Simulation summary

[r2SCAN meta-GGA] AsCoSc (P21/m): magnetisation = 0.22 T, spin polarisation at Fermi level = -65 %